compound & symmetry & functional & mass that the first step takes up as O2 [%] \\
\hline
CuGaSe4Zn2 & I-4, tetragonal & r2SCAN meta-GGA & 1.1 \\
HgS3Te & Pnma, orthorhombic & r2SCAN+rVV10 & 13.2 \\
S10Se2 & Pnnm, orthorhombic & r2SCAN+rVV10 & 66.9 \\
HgPtSe3 & P-31c, trigonal & r2SCAN+rVV10 & 3.6 \\
CsCuTe4 & Pnnm, orthorhombic & r2SCAN+rVV10 & 10.2 \\
AsS6Sb3 & P-1, triclinic & r2SCAN+rVV10 & 19.0 \\
CuTe4Tl & P2_12_12_1, orthorhombic & r2SCAN+rVV10 & 2.6 \\
As4Ge2Sr3 & C2/c, monoclinic & r2SCAN+rVV10 & 10.2 \\
Hg2S4Sn & I-4, tetragonal & r2SCAN meta-GGA & 4.9 \\
HgAu2Se2 & P41212 & r2SCAN+rVV10 & 3.5 \\